When an O atom (bonded to 1 In and 2 Ga at 1.85 to 2.24 Å) in amorphous InGaZnO₄ with a low mass density of 4.75 g cm⁻³ (no defects, quench #2) is calculated with r2SCAN meta-GGA (remark: such values missed their lab check; a learned potential made the glass), the C_Q (e²qQ/h) of ¹⁷O is -4.90 MHz and the η (EFG) is 0.59. When an O atom (bonded to 2 Ga at 1.83 to 1.84 Å) in In-Ga-Zn oxide (amorphous, 1:3:2 metal atomic ratio) (no defects, quench #3) is calculated with r²SCAN with semicore states (remark: such values missed their lab check; a learned potential made the glass), the C_Q (e²qQ/h) of ¹⁷O is 4.43 MHz.